{"formula": "reaction MoH2Cp2(g) + 5/6 (CH3)3CNH2(g) → Mo(s) + 7/3 cyclo[CH2CH2CH2CHCH](g) + 5/6 CH3CN(g)", "xc": "r²SCAN+rVV10//rev-vdW-DF2", "remark": "this method missed its lab check, putting depositions too far uphill", "ΔE_rxn (electronic) [eV]": 0.24, "Gibbs reaction energy at 200 °C, all gases at 1 bar each [eV]": -0.81, "Gibbs reaction energy at 300 °C, all gases at 1 bar each [eV]": -1.04, "Gibbs reaction energy at 400 °C, all gases at 1 bar each [eV]": -1.27}
{"formula": "methylated a-SiO2 representing SiOCH, with surface densities of 2.8 nm⁻² for Si-CH3 and 1.4 nm⁻² for OH", "case": "reaction [C2H3O2]* + HfCl4 → Cl* + [C2H3O2]HfCl3 at a full inhibitor layer of acetic acid (bound by AcOH + OH* → C2H3O2* + H2O; 0.7 per nm²), simulation cell cross-section 1.45 nm²", "xc": "r²SCAN+rVV10", "remark": "one patch of a glass that a learned potential made; the slab may have a lower form", "QTAIM charge of the reacting Si atom at the transition state [e]": 3.29, "QTAIM charge of the reacting O atom at the transition state [e]": -1.28, "QTAIM charge of the reacting Hf atom at the transition state [e]": 2.49, "QTAIM charge of the reacting Cl atom at the transition state [e]": -0.76}
{"formula": "gas-phase dissociation IrCp(chd) → IrCp + chd", "case": "chd: 1,3-cyclohexadiene", "xc": "B2GP-PLYP-D3(BJ)//ωB97X-D3(BJ)", "remark": "not checked against measurements", "0 K bond dissociation energy [eV]": 5.20}
{"formula": "3C-carborundum", "sg": "F-43m", "case": "substitutional W on the Si site, q = +2, n_def = 1 × 10²⁰ cm⁻³, no scattering by free carriers", "xc": "PBEsol (partly with r²SCAN force constants) + T-matrix and Boltzmann transport", "remark": "the same calculation in r2SCAN missed its lab check on dopants that give free carriers; from a small supercell, whose images affect the defect strongly", "average mass-only phonon-defect scattering rate at 2 THz [ns⁻¹]": 3.9, "average mass-only phonon-defect scattering rate at 3 THz [ns⁻¹]": 55, "average mass-only phonon-defect scattering rate at 4 THz [ns⁻¹]": 720, "average mass-only phonon-defect scattering rate at 6 THz [ns⁻¹]": 120, "average mass-only phonon-defect scattering rate at 8 THz [ns⁻¹]": 65, "average mass-only phonon-defect scattering rate at 12 THz [ns⁻¹]": 68}
{"formula": "GeSe2 in non-crystalline form", "case": "reaction Se-Se + HF → Se-F + H-Se of one molecule with one Se-Se bond, at one 2.36 Å bond picked as typical, with the attacked Se bonded to 1 Se and 1 Ge, and the leaving Se to 1 Ge and 1 Se at an angle of 98° to the bond, at the transition state", "xc": "r²SCAN+rVV10", "remark": "a learned potential made the glass; the attacked bond doesn't fully break; a higher saddle may lie on the way", "imag. freq. (rest of host fixed) [cm^-1]": 52, "distance of the leaving Se from the Se under attack [Å]": 2.50, "Se–F distance (attacked atom to the molecule's F) [Å]": 2.01, "distance between the attacking molecule's fluorine and the transferring hydrogen [Å]": 4.36, "distance between the leaving Se and the transferred H [Å]": 1.50}
{"formula": "cubic Al (aluminium)", "sg": "Fm-3m", "case": "cleavage along a (111) plane doped with Zn at Al sites, Zn areal density 3.63 nm⁻², i.e. 1 per 4 in-plane primitive cells, uncharged cell, interlayer spacing 2.30 Å at the cut", "xc": "RPBE on rescaled r²SCAN geometries", "remark": "not checked against measurements", "change in the work of rigid separation from the pure host value, per zinc atom [eV]": -0.14, "peak cohesive stress in unrelaxed cleavage, approximated by the stress at r2SCAN's peak-stress opening [GPa]": 10.4, "relative change in cohesive strength vs. the pure crystal (estimated at the r2SCAN peak-stress separation) [%]": -3.3}
{"formula": "cubic diamond (carbon)", "case": "interstitial Sb (Sb_i) diffusion, path: the lowest for long-range travel, charge 0", "xc": "HSE06", "remark": "a rival form or path lies close; the same calculation in r2SCAN missed its lab check", "migration volume (positive if pressure raises the barrier) [Å3]": 1.1, "rate of change of the diffusion barrier with equibiaxial tensile strain in the (001) plane, lowest value over orientations [meV/%]": -170, "dE_m/dε for in-plane biaxial strain, (001) plane (ε > 0 in tension, max. over orientations) [meV/%]": 36, "(∂Em/∂ε)_min over orientations, uniaxial stress along [110], tension positive [meV/%]": -353, "max. dE_m/dε over orientations (uniaxial stress ∥ [110], tensile ε > 0) [meV/%]": 388}
{"formula": "the gas-phase dissociative electron attachment e⁻ + ZrCpH2 → ZrCpH + H⁻", "xc": "B2GP-PLYP-D3(BJ)//ωB97X-D3(BJ)", "remark": "not checked against measurements", "Eth (thermochemical, 0 K) [eV]": 2.39}